DFT results

orthorhombic HfCoNiSi₂ (Cccm, #66) by DFT (r2SCAN) -> density of states within about 0.4 eV of the Fermi level 0.536 states/eV per atom
orthorhombic BiSbO₂Te₂ (Cmmm, #65) by DFT (r2SCAN) -> volume 23.9 Å³ per atom